Simulation summary

Calculations on the (0001) surface of Mg6Ni3Zn2InSb3Te6 (space group P3m1) with RPBE yield an E_ad of H using RPBE of 0.12 eV.